According to r2SCAN ΔSCF, a Zn atom (with a share of the trapped electrons; neighbours O at 1.89, 1.98 and 2.27 Å; nearest metal Ga at 2.33 Å; 1.76 Å from the defect) at an O vacancy holding one H (charge -1; as H on metal; the missing O was bonded to 2 In and 1 Zn; nearest metals Ga at 1.1 Å, Zn at 1.8 Å, Zn at 2.0 Å, In at 3.3 Å and Zn at 3.4 Å) in amorphous phase of In-Ga-Zn-O with 3:1:1 cation stoichiometry (remark: not checked against measurements; a learned potential made the glass; it may ionize in a larger cell; metals trap two of the electrons, and in HSE06 such forms are almost never as stable as charge +1; without the cell's charged background, about 0.2 eV higher per unit of positive charge) has a zinc 2p core-level binding energy minus its mean value in the film without defects of -0.07 eV.